DFT results

Q: What does r2SCAN+rVV10 give for C5H10N2S5 [P-1]?
A: The energy separation between the two highest valence bands is 0.00 eV.

Task: estimate the r2SCAN+rVV10 result for C4H16Br6N2Sn [Pnnm].
Answer: m*_h,∥c 0.61 m_0 and effective mass of holes in the a direction 28 m_0

Task: estimate the r2SCAN+rVV10 result for CaCs2GeI6 [P4/mmm].
Answer: formation energy -1.36 eV atom⁻¹

Task: estimate the r2SCAN meta-GGA result for Pd3ScO6 (palladium scandium oxide) [Cmmm].
Answer: reflectivity at 450 nm 36 %, reflectivity at 550 nm 41 %, reflectivity at 633 nm 40 % and reflectivity at 650 nm 39 %